Computed values

r²SCAN gives tetragonal CaPt2Zn4(211) (P42/mnm, no. 136) a work function φ of 4.01 eV.
G0W0 with the Bethe-Salpeter equation (from r²SCAN) gives cubic RuO4 (P-43n, no. 218) a calculated G0W0+BSE optical gap of 2.56 eV, an energy of the lowest-lying direct excitonic state at the G₀W₀+BSE level of 2.56 eV and a calculated excitonic binding energy entering the optical bandgap of 2.30 eV.
r²SCAN gives triclinic Fe4Al3Si(10-1) (P-1, no. 2) a work function φ of 4.08 eV.
r²SCAN gives Zn4Te3Se (P-43m) a volume per atom of 27.1 Å³ per atom.
r²SCANh gives rhombohedral InGeTe (R-3m, no. 166) a calculated bandgap energy of 0.12 eV.
r²SCAN predicts that tetragonal MgZn7Sn8As16(213) (I-4, no. 82) has a surface energy σ of 0.76 J/m².
r²SCAN, quasi-harmonic to first order gives tetragonal NaCaYCdF8 (I-4m2, no. 119) an average linear CTE at 300 K (r2SCAN) of 20.4 ppm/K, a r2SCAN-calculated mean Grüneisen constant at 300 K of 1.85 and a constant-volume thermal pressure coefficient at 300 K from the r2SCAN functional of 5.10 MPa/K.
r²SCAN predicts that trigonal Ti7W6O30 (P3, no. 143) (remark: the magnetic order is undecided) has a net magnetization of 0.04 Bohr magnetons per atom.
HSE06+D3 gives orthorhombic Mg2ZnSeS2 (Cmc21, no. 36) a calculated bandgap energy of 4.00 eV.
an optimally tuned hybrid (PBE-based) predicts that orthorhombic BaGa2B2O7 (Cmcm, no. 63) has a tuned short-range Fock exchange fraction α of 28.5 % and a WF spread Ω for the orbital used to tune the hybrid of 1.27 Å².
the study of adsorption in HSE06 (starting from r²SCAN's structures) gives orthorhombic Ba2Zn3Ge5(101) (Ibam, no. 72) a HSE06 adsorption energy of H of -0.18 eV.
r²SCAN gives the (211) surface of U3Ge (Pm-3m) a surface energy σ of 1.55 J/m².
HSE gives rhombohedral AgSbTe2 a calculated bandgap energy of 0.00 eV. In experiments on AgSbTe2 (Fm-3m), the band gap is 0.01 eV (very narrow gap, indirect).
r²SCAN predicts that dhcp La(10-10) (P63/mmc, no. 194) has a surface energy σ of 0.78 J/m².
r²SCAN+U gives triclinic Y5V2O12 (P-1, no. 2) a calculated direct gap Eg^dir of 1.05 eV.
r²SCAN predicts that Cu at infinite dilution in monoclinic Co3Ir5 (C2/c, no. 15) has a solution energy of Cu of 0.31 eV, an E_sol(Cu) at the solubility limit of 0.31 eV, a volume change per Cu solute atom of -2.2 Å³ and a ΔH_sol(saturation) − ΔH_sol(elemental reference) of 0.00 eV.